DFT results

crystal, symmetry, case, functional, result, experiment
Sr4Nb2O9, Immm, -, r²SCAN with spin–orbit coupling, hole-band spin splitting 0.00 meV; k-linear spin-splitting coefficient of the valence band 0.00 eV Å; magnitude of the conduction-band spin splitting 0.00 meV; spin-splitting strength α in the conduction band 0.00 eV Å, -
ordered Hf0.25Zr0.75Al2, R3m, -, r²SCAN, first-neighbor distance r(Al–Al) 2.64 Å; d_NN(Hf–Al) 3.09 Å; d_NN(Zr–Al) 3.09 Å, -
Rb2NpCl6, Fm-3m, -, r²SCAN+U, E_above_hull 6 meV per atom; density ρ 3.61 g/cm³, -
Nb5Fe6Al, Immm, -, r²SCAN, magnetic moment 0.00 μB/atom, -
ZrPdAuGa, F-43m, Au-197 Moessbauer spectrometry, r²SCAN, Mössbauer quadrupole splitting of gold 0.00 mm/s, -
MnGeS4, C2/m, -, r²SCAN+rVV10, B_0 40 GPa, -
KCaPuCl6, P-31c, -, r²SCAN+rVV10, volume 31.2 Å^3/atom, -
K4BiPu3O12, I4/mmm, -, r²SCAN, effective mass of conduction electrons within the a–b plane 1.0 m₀; electron effective mass along the c axis 1.9 m₀, -
RbPb2P5O15, Pc, -, r²SCAN, number of electrons in occupied 3p states per P atom 1.2; occupied P 3p band centre relative to the VBM -5.88 eV; number of electrons in occupied 2p states per O atom 5.0; occupied O 2p band centre relative to the VBM -3.10 eV, -
NaBaP3O9, P212121, -, r²SCAN, formation energy from the elements -2.63 eV atom⁻¹, -
K2Na2Sb2F10·3H2O, Cmcm, -, r²SCAN, "hole mass along the b-axis 8.9 m₀; effective hole mass parallel to a 9.6 m₀; c-axis hole mass m_h,c 11 m₀", -
La4Bi3N2, C2/m, -, r²SCAN+rVV10, density of states at the Fermi level 0.45 per eV per atom, -
ZnScNpO6, P-31c, -, HSE06, theoretical band gap E_g 2.69 eV, -
Cs3Ba2PaS6, C2/m, -, r²SCAN+rVV10, Bader partial charge averaged over Cs sites 0.79 e; Bader partial charge averaged over Ba sites 1.47 e; Bader partial charge averaged over Pa sites 2.37 e; Bader partial charge averaged over S sites -1.28 e, -
Ba6Sc2Al4O15, P2/c, -, r²SCAN, elastic constant C46 5.3 GPa, -
KMgNpTe3, P21/m, -, r²SCAN+rVV10, Np-projected spin moment magnitude from a calculation with spin-orbit coupling 3.69 μB, -
Sc6Si2AsSe3, C2/m, -, r²SCAN, perceptual lightness L* 69; a* coordinate in CIELAB color space 3; CIELAB yellow-blue coordinate b* 4; metric chroma C*_ab 6, -
ScZrPt2, Cmcm, -, r²SCAN, mean Bader atomic volume of scandium 9.8 Å³; mean Bader atomic volume of zirconium 13.7 Å³; mean Bader atomic volume of platinum 25.1 Å³, -
Rb3Y3SnS8, R-3m, -, r²SCAN+rVV10, electric field gradient (EFG) V_zz at rubidium nuclei -7.24 ×10²¹ V/m²; Rb quadrupolar asymmetry parameter η_Q 0.35; magnitude of e²qQ/h at the Rb site 23.4 MHz; position of the highest-frequency peak in the rubidium NQR spectrum 11.9 MHz; electric field gradient (EFG) V_zz at yttrium nuclei 3.67 ×10²¹ V/m²; Y quadrupolar asymmetry parameter η_Q 0.03, -
wurtzite-derived Mg2SbN3, -, -, r²SCAN, electron effective mass along the c axis 0.21 m₀; electron effective mass along the b axis 0.25 m₀; electron m* (∥ a) 0.28 m₀, -
C12H8MnN6O5, P-1, -, r²SCAN+rVV10, effective hole mass parallel to a 35 m₀, -
Y3IrPtIn3, P-6, -, r²SCAN, plasma energy 4.16 eV; rms electron group velocity at E_F 5.37 ×10⁵ m/s; ρ_0λ product 16.3 ×10⁻¹⁶ Ω m²; plasma frequency along the direction where it is lowest 3.72 eV; Drude plasma energy (maximum over directions) 4.93 eV; product of resistivity and electron mean free path along the most favourable axis 12.1 ×10⁻¹⁶ Ω m², -
Cs2AgCdCl5, Cmc21, -, r²SCAN+rVV10, m_e* (DOS) 0.47 m₀; effective conduction band density of states (300 K) 8.2e+18 per cm³; energy difference between the first and second conduction bands 0.49 eV; effective mass of a hole (m*_h) 4.7 m₀; hole DOS mass m_dh 5.7 m₀; effective density of states for holes at room temperature 3.4e+20 per cm³, -
Cs2CoBr4Cl2, Immm, -, r²SCAN+U+rVV10, imaginary part of the interband dielectric function at 3 eV 3.8; imaginary part of the interband dielectric function at 5 eV 0.91, -
lanthanum trialuminide, Cmcm, -, r²SCAN, electric field gradient (EFG) V_zz at lanthanum nuclei 2.04 ×10²¹ V/m²; La quadrupolar asymmetry parameter η_Q 0.89; magnitude of e²qQ/h at the La site 10.1 MHz; position of the highest-frequency peak in the lanthanum NQR spectrum 1.99 MHz, -
Ta3C2As, P63/mmc, -, r²SCAN, reflectivity at 450 nm 60 %; reflectivity at 550 nm 62 %; reflectivity at 633 nm 65 %; reflectivity at 650 nm 65 %, -
TiVPtZn, F-43m, -, r²SCAN, percentage of solar radiation absorbed by an opaque slab 44 %; fraction of daylight transmitted by a 10-nm-thick film 11 %; mean imaginary dielectric constant ε₂ due to interband transitions at wavelengths of 800 to 2500 nm 8.0, -
ordered Sr0.5Ca0.5Ag2In, R-3m, -, r²SCAN, B_0 36 GPa, -
Ba2H2BrCl, P4mm, -, r²SCAN, energy separation ΔE to the next valence band 0.38 eV, -
Sr3As2F, C2/c, -, r²SCAN+rVV10, effective electron mass at 9° to the [101] direction 0.63 m₀; effective electron mass at 24° to the a direction 2.6 m₀; electron effective mass along the b axis 15 m₀, -
Gd, R-3m, -, r²SCAN, theoretical band gap E_g 0.00 eV, "Gd (phase not stated): band gap = 0 eV (metallic, no gap)"
MnRhPdZn, F-43m, -, r²SCAN, mean Bader atomic volume of manganese 10.5 Å³; mean Bader atomic volume of rhodium 17.4 Å³; mean Bader atomic volume of palladium 16.8 Å³; mean Bader atomic volume of zinc 11.2 Å³, -